Calculations on an ordered monolayer of the carboxylic acid C7H5F9O2 (R-COOH → RCOO* + H*, R = 1H,1H,2H,2H-perfluorohexyl, H* on a surface anion) on uncovered (110) surface of TiO2 with the rutile structure with r2SCAN+rVV10 on rev-vdW-DF2 geometries (remark: not checked against measurements; sensitive to the slab's thickness; a small difference, which magnifies errors) yield a ΔE_rxn per additional molecule for a coverage change from 2.09 to 2.61 nm⁻² (exothermic if negative) of -2.2 eV.